First-principles data

At the GGA-PBEsol level, SrPbSn₂O₆ (I4̄2m, tetragonal) (+3% (100) biaxial strain, out-of-plane dimension fixed) shows a mean electron effective mass of 0.46 electron masses.

At the HSE level, Au₂CdSiSe₄ (I4̄2m, tetragonal) shows a mean electron effective mass of 0.05 electron masses.

According to r²SCAN+D3(BJ), C₁₀H₁₈Br₂N₄Se₂Sn (P1̄, triclinic) (remark: doubtful) has a mean electron effective mass of 2.44 electron masses.

At the TASK level, MgSiS₃ (C2/c, monoclinic) shows a mean electron effective mass of 0.45 electron masses.

According to GGA-PBEsol, Ag3VSSe3 (R3m) (remark: doubtful) has a mean electron effective mass of 3.76 electron masses.

At the GGA-PBEsol level, Pb₂MgZnS₄ (Pmm2, orthorhombic) shows a mean electron effective mass of 0.30 electron masses.

At the TASK level, BaSr₂MgAs₂O (I4mm, tetragonal) shows a mean electron effective mass of 0.36 electron masses.

According to r²SCAN+D3(BJ), C₇H₄NiO₂S₇ (C2/c, monoclinic) (remark: doubtful) has a mean electron effective mass of 5.50 electron masses.

According to HSE06+D3(BJ), C₆H₉N₃Se₂ (P2₁, monoclinic) has a mean electron effective mass of 1.52 electron masses.

At the HSE06+D3 level, C₄F₆ (R3̄m, rhombohedral) (under an applied pressure of 3 GPa) (remark: doubtful) shows a mean electron effective mass of 4.14 electron masses.

At the r²SCAN+D3(BJ) level, C₄H₄I₂ZnN₂ (Imma, orthorhombic) (under an applied pressure of 6 GPa) shows a mean electron effective mass of 0.89 electron masses.

According to GGA-PBEsol, Li2CaNb2O7 (I4/mmm) has a mean electron effective mass of 0.41 electron masses.